Simulation summary

## In-Ga-Zn oxide (amorphous, 1:1:2 metal atomic ratio), Zn atom (bonded to 4 O; 3.29 Å from the defect) at interstitial H (charge +1; as a hydroxyl; nearest metals Zn at 2.3 Å, In at 2.6 Å, In at 2.8 Å, Ga at 2.8 Å and Zn at 3.3 Å)
HSE06 on r²SCAN geometries results
remark: such values missed their lab check; a learned potential made the glass
quadrupole coupling C_Q of ⁶⁷Zn: 21.0 MHz

## a-In-Zn-O (cation ratio In:Zn = 1:5), Zn atom (bonded to 5 O; to 4 O without the defect; 3.55 Å from the defect) at an O vacancy (charge 0; the missing O was bonded to 4 Zn; nearest metals Zn at 1.7 Å, Zn at 1.9 Å, Zn at 2.1 Å, Zn at 2.8 Å and Zn at 2.9 Å)
DFT (r2SCAN) results
remark: such values missed their lab check; a learned potential made the glass; it may ionize in a larger cell
quadrupole coupling C_Q of ⁶⁷Zn: 17.0 MHz
field-gradient asymmetry η: 0.76

## amorphous In-Ga-Zn oxide (In:Ga:Zn = 2:1:2), Zn atom (neighbours O at 1.84, 1.93, 1.97 and 2.12 Å; nearest metal In at 2.85 Å; 3.42 Å from the defect) at interstitial H (charge +1; as a hydroxyl; nearest metals In at 2.5 Å, In at 2.7 Å, In at 2.8 Å, Zn at 2.8 Å and In at 2.9 Å)
HSE06 on r²SCAN geometries results
remark: such values missed their lab check; a learned potential made the glass; includes a lasting rearrangement of the glass; the sign means little, as η is near 1
quadrupole coupling C_Q of ⁶⁷Zn: 28.2 MHz
field-gradient asymmetry η: 0.97

## In-Ga-Zn oxide (amorphous, 5:1:6 metal atomic ratio), Zn atom (bonded to 5 O; 3.97 Å from the defect) at an O vacancy (charge 0; the missing O was bonded to 1 In and 3 Zn; nearest metals In at 1.5 Å, Zn at 1.5 Å, Zn at 2.4 Å, Zn at 2.9 Å and In at 3.5 Å)
DFT (r2SCAN) results
remark: such values missed their lab check; a learned potential made the glass; it may ionize in a larger cell
quadrupole coupling C_Q of ⁶⁷Zn: -26.9 MHz
field-gradient asymmetry η: 0.55

## amorphous In-Ga-Zn oxide (In:Ga:Zn = 3:1:2), Zn atom (bonded to 4 O; 3.23 Å from the defect) at an O vacancy holding one H (charge -1; as H on metal; the missing O was bonded to 3 In and 1 Zn; nearest metals Zn at 1.7 Å, In at 2.1 Å, In at 2.4 Å, In at 2.5 Å and In at 3.5 Å)
LAK on r²SCAN geometries results
remark: such values missed their lab check; a learned potential made the glass; it may ionize in a larger cell; metals trap two of the electrons, and in HSE06 such forms are almost never as stable as charge +1
quadrupole coupling C_Q of ⁶⁷Zn: 27.7 MHz

## amorphous InGaZnO4, Zn atom (bonded to 4 O; to 5 O without the defect; 3.73 Å from the defect) at interstitial H (charge -1; as H on metal; nearest metals Zn at 1.7 Å, In at 1.8 Å, Zn at 2.8 Å, In at 2.8 Å and Ga at 2.9 Å)
DFT (r2SCAN) results
remark: such values missed their lab check; a learned potential made the glass; usually not the lowest form at this charge; the sign means little, as η is near 1
quadrupole coupling C_Q of ⁶⁷Zn: -28.7 MHz
field-gradient asymmetry η: 0.90

## In-Ga-Zn oxide (amorphous, 4:2:3 metal atomic ratio), Zn atom (bonded to 4 O; 2.35 Å from the defect) at interstitial H (charge -1; as a hydroxyl; nearest metals Zn at 2.3 Å, Zn at 2.5 Å, Zn at 2.7 Å, In at 2.7 Å and In at 2.8 Å)
DFT (r2SCAN) results
remark: such values missed their lab check; a learned potential made the glass; it may ionize in a larger cell; metals trap two of the electrons, and in HSE06 such forms are almost never as stable as charge +1
quadrupole coupling C_Q of ⁶⁷Zn: 11.7 MHz
field-gradient asymmetry η: 0.83

## a-In-Zn-O (cation ratio In:Zn = 1:3), Zn atom (bonded to 4 O at 1.92 to 2.01 Å), defect-free, melt-quenched sample 1
r²SCAN with semicore states results
remark: such values missed their lab check; a learned potential made the glass; the sign means little, as η is near 1
quadrupole coupling C_Q of ⁶⁷Zn: -10.5 MHz

## In-Ga-Zn oxide (amorphous, 2:2:1 metal atomic ratio), Zn atom (bonded to 4 O at 1.85 to 2.13 Å), defect-free, melt-quenched sample 6
DFT (r2SCAN) results
remark: such values missed their lab check; a learned potential made the glass
quadrupole coupling C_Q of ⁶⁷Zn: -31.3 MHz
field-gradient asymmetry η: 0.54

## In-Ga-Zn oxide (amorphous, 1:3:6 metal atomic ratio), Zn atom (bonded to 5 O at 2.02 to 2.31 Å), defect-free, melt-quenched sample 1
DFT (r2SCAN) results
remark: such values missed their lab check; a learned potential made the glass
quadrupole coupling C_Q of ⁶⁷Zn: -16.7 MHz
field-gradient asymmetry η: 0.65

## In-Ga-Zn oxide (amorphous, 2:1:1 metal atomic ratio), Zn atom (with a share of the trapped electrons; neighbours O at 2.00, 2.00 and 2.02 Å; nearest metal In at 2.85 Å; 1.43 Å from the defect) at an O vacancy (charge 0; the missing O was bonded to 2 In, 1 Ga and 1 Zn; nearest metals Zn at 1.4 Å, In at 2.3 Å, In at 2.4 Å, Ga at 2.4 Å and Zn at 3.5 Å)
DFT (r2SCAN) results
remark: such values missed their lab check; a learned potential made the glass; it may ionize in a larger cell; the sign means little, as η is near 1
quadrupole coupling C_Q of ⁶⁷Zn: -16.3 MHz
field-gradient asymmetry η: 0.92

## In-Ga-Zn oxide (amorphous, 2:1:3 metal atomic ratio), Zn atom (bonded to 4 O; 3.85 Å from the defect) at an O vacancy (charge +2; the missing O was bonded to 2 In, 1 Ga and 1 Zn; nearest metals In at 2.4 Å, In at 2.5 Å, Zn at 2.6 Å, Ga at 2.8 Å and Zn at 2.9 Å)
LAK on r²SCAN geometries results
remark: such values missed their lab check; a learned potential made the glass
quadrupole coupling C_Q of ⁶⁷Zn: 26.1 MHz

## In-Ga-Zn oxide (amorphous, 1:3:2 metal atomic ratio), Zn atom (bonded to 4 O at 1.91 to 2.01 Å), defect-free, melt-quenched sample 1
HSE06 on r²SCAN geometries results
remark: such values missed their lab check; a learned potential made the glass
quadrupole coupling C_Q of ⁶⁷Zn: 22.5 MHz

## amorphous In-Zn oxide (In:Zn = 2:1), Zn atom (bonded to 4 O at 1.91 to 2.09 Å), defect-free, quenched sample 2
r²SCAN with semicore states results
remark: such values missed their lab check; a learned potential made the glass
quadrupole coupling C_Q of ⁶⁷Zn: 24.7 MHz

## In-Ga-Zn oxide (amorphous, 5:1:3 metal atomic ratio), Zn atom (bonded to 4 O; 2.74 Å from the defect) at an O vacancy (charge 0; the missing O was bonded to 2 In and 2 Zn; nearest metals Zn at 1.7 Å, Zn at 1.8 Å, In at 2.4 Å, In at 2.7 Å and Zn at 2.7 Å)
DFT (r2SCAN) results
remark: such values missed their lab check; a learned potential made the glass
quadrupole coupling C_Q of ⁶⁷Zn: 24.5 MHz
field-gradient asymmetry η: 0.15

## a-In-Zn-O (cation ratio In:Zn = 1:2), Zn atom (bonded to 4 O; 3.32 Å from the defect) at an O vacancy (charge 0; the missing O was bonded to 1 In and 3 Zn; nearest metals In at 1.9 Å, Zn at 2.0 Å, Zn at 2.5 Å, Zn at 2.6 Å and Zn at 3.3 Å)
HSE06 on r²SCAN geometries results
remark: such values missed their lab check; a learned potential made the glass; the structure isn't a minimum in HSE06; includes a lasting rearrangement of the glass; the sign means little, as η is near 1
quadrupole coupling C_Q of ⁶⁷Zn: -10.9 MHz